First-principles data

MACE-MPA-0+D3(BJ) (machine-learned potential) gives Li6AsPO8 in Pm a bulk modulus K of 77 GPa.
DFT (LDA) predicts that LaSc$_{3}$ in Pm-3m, no. 221 has a bulk modulus K of 49 GPa.
PET-MAD-S 1.6 (machine-learned potential) gives ordered Ga$_{0.8}$Al$_{0.2}$Sb in Imm2, no. 44 a bulk modulus K of 49 GPa.
PET-OMAD-S (machine-learned potential) predicts that ordered Sn$_{0.125}$Si$_{0.875}$C in Cm, no. 8 has a bulk modulus K of 201 GPa.
PET-OMAD-S (machine-learned potential) gives HfZr3Si3Ge in Pm a bulk modulus K of 134 GPa.
EAM (force field) predicts that Co$_{3}$Al$_{4}$ in Cm, no. 8 has a bulk modulus K of 92 GPa.
SevenNet-l3i5 (machine-learned potential) gives PdIr$_{3}$Co$_{12}$ in P-6m2, no. 187 a bulk modulus K of 211 GPa.
PET-OMAD-S (machine-learned potential) predicts that Cd6SeS5 in P31m has a bulk modulus K of 59 GPa.